Computed values

Al7La3Rh4 (#12) by r2SCAN -> real part of the dielectric constant at a wavelength of 633 nm -6.2, ε2 at 633 nm 22
cubic Ho2O3 by r2SCAN (remark: 4f levels left out) -> energy above the convex hull 0.0 meV/atom, ρ 8.61 g/cc; vs experiment: density = 8.36 g/cm³ (cubic)